Computed values

According to r2SCAN meta-GGA, the KO₃(211) surface (I4/mcm) (outermost layer O, subsurface 2 K, from the bulk band edges) has an ionization energy of 5.43 eV. According to r2SCAN meta-GGA, the Sr₂Bi₂O₂Se₃(010) surface (C2/m) (outermost layer Se (out of Sr₂Bi₂O₂Se₃), subsurface Sr₂Bi₂O₂Se₂ (out of Sr₂Bi₂O₂Se₃) and Sr₂Bi₂O₂Se₃, from the bulk band edges) has an ionization energy of 5.12 eV. At the r2SCAN meta-GGA level, the MgMo₂O₇(001) surface (P2₁/c) (outermost layer O, subsurface a half layer of O and Mo, from the bulk band edges) shows an ionization energy of 9.24 eV. At the HSE06 hybrid DFT level, the (100) surface of AgB3O5 (Pna21) (ending in O over O and B, from the bulk band edges) shows an ionization energy of 9.02 eV. According to HSE06 hybrid DFT, the GaAl₇O₁₂(0001) surface (R3̄) (outermost layer GaAl₃, subsurface 12 O, from the bulk band edges) has an ionization energy of 7.50 eV. According to HSE06 hybrid DFT, the CuO(201) surface (P4₂/mmc) (outermost layer O, subsurface Cu, from the bulk band edges) has an ionization energy of 7.18 eV. Experimentally, CuO (monoclinic, C2/c) has an ionisation energy of 5.42 eV. At the r2SCAN meta-GGA level, the GaAlTeO₆(101) surface (P4₂nm) (outermost layer O, subsurface Ga, O, O and Te, from the bulk band edges) shows an ionization energy of 7.38 eV. At the HSE06 hybrid DFT level, the Ca₁₀Al₆Ge₉(112̄0) surface (R3̄m) (outermost layer Ca, subsurface Ge, from the bulk band edges) shows an ionization energy of 3.50 eV. At the HSE06 hybrid DFT level, the MgB₂S₄O₁₆(201̄) surface (C2/c) (outermost layer 2 O, subsurface O, from the bulk band edges) shows an ionization energy of 10.99 eV. At the HSE06 hybrid DFT level, the MgCo₂S₄(100) surface (Fd3̄m) (outermost layer a half layer of Mg, subsurface 2 S, from the bulk band edges) shows an ionization energy of 6.80 eV. According to HSE06 hybrid DFT, the (001) surface of MgCdTe2 (Amm2) (ending in half a plane of Mg over Te, from the bulk band edges) has an ionization energy of 6.40 eV. According to r²SCAN+U+rVV10, the CsNiBr₃(101̄0) surface (P6₃/mmc) (outermost layer Cs, subsurface Br, from the bulk band edges) has an ionization energy of 5.77 eV. According to HSE06 hybrid DFT, the TiSi₂O₆(100) surface (C2/c) (outermost layer 2 O, subsurface Si, from the bulk band edges) has an ionization energy of 9.28 eV. At the r2SCAN meta-GGA level, the inverse spinel MgIn₂O₄(001) surface (P4₁22) (outermost layer a half layer of In, subsurface O, MgInO₃, In, MgInO₃, O, In and MgInO₄, from the bulk band edges) shows an ionization energy of 6.44 eV. According to HSE06 hybrid DFT, the BaSrMnSe₃(100) surface (Pnma) (outermost layer Sr, subsurface Se, Ba, Se, Mn and Se, from the bulk band edges) has an ionization energy of 3.34 eV. At the HSE06 hybrid DFT level, the Cd₂Ge₂As₃P(111̄) surface (C2) (outermost layer As, subsurface CdGe, from the bulk band edges) shows an ionization energy of 5.25 eV.